DFT results

Nb<sub>5</sub>Ir<sub>4</sub>Zn (P4/mmm) was studied in BEEF-vdW, where its density of electronic states g(E) within roughly 0.4 eV on either side of the Fermi level equals 0.813 states/eV per atom.
F<sub>S</sub> in ordered Ti<sub>2</sub>CS<sub>0.5</sub>Se<sub>0.5</sub> (P-6m2) (on 1 of 4 sublattice sites) was studied in DFT-LDA, where its density of electronic states g(E) within roughly 0.4 eV on either side of the Fermi level equals 0.394 states/eV per atom.
Within DFT (PBEsol), CrRh<sub>2</sub>Se<sub>4</sub> (P-1) is found to have a density of electronic states g(E) within roughly 0.4 eV on either side of the Fermi level of 0.554 states/eV per atom and a maximum local spin moment of 2.503 Bohr magnetons.
C<sub>2</sub>Sn<sub>5</sub>Pb (Pmm2) was studied in r2SCAN meta-GGA, where its density of electronic states g(E) within roughly 0.4 eV on either side of the Fermi level equals 0.358 states/eV per atom.
RhCo2Ni9 (P4/mmm) was studied in r2SCAN+rVV10, where its density of electronic states g(E) within roughly 0.4 eV on either side of the Fermi level equals 1.068 states/eV per atom, its electron spin polarization in an energy window around E<sub>F</sub> equals -70.34 % and its maximum local spin moment equals 2.052 Bohr magnetons.
Within r2SCAN+SOC, neutral Pt<sub>Ca</sub> in CaPt<sub>3</sub>P (Pm) (calculated in a cell of 30 atoms) is found to have a density of electronic states g(E) within roughly 0.4 eV on either side of the Fermi level of 0.384 states/eV per atom.
Within DFT-LDA, PdAu<sub>5</sub>Cu<sub>8</sub> (Cmmm) is found to have a density of electronic states g(E) within roughly 0.4 eV on either side of the Fermi level of 0.288 states/eV per atom.
Within GAM, tantalum diselenide (TaSe<sub>2</sub>) (P-6m2) is found to have a density of electronic states g(E) within roughly 0.4 eV on either side of the Fermi level of 0.644 states/eV per atom.
PtInF6 (C2/m) was studied in HSE06+D3(BJ), where its density of electronic states g(E) within roughly 0.4 eV on either side of the Fermi level equals 0.324 states/eV per atom.
TaIrAl<sub>2</sub> (P4/mmm) was studied in r2SCAN meta-GGA, where its density of electronic states g(E) within roughly 0.4 eV on either side of the Fermi level equals 0.237 states/eV per atom.
Neutral Ag<sub>Ga</sub> (next to 6 Ag and 6 Ga) in Ag<sub>6</sub>ZnGa<sub>5</sub> (C2/m) (calculated in a cell of 36 atoms) was studied in r2SCAN meta-GGA, where its density of electronic states g(E) within roughly 0.4 eV on either side of the Fermi level equals 0.299 states/eV per atom.
Au<sub>Ru</sub> (site 2 of 3) in Ru<sub>5</sub>NiAl<sub>6</sub> (P4/mmm) (on 1 of 20 sublattice sites) was studied in DFT (PBEsol), where its density of electronic states g(E) within roughly 0.4 eV on either side of the Fermi level equals 0.595 states/eV per atom.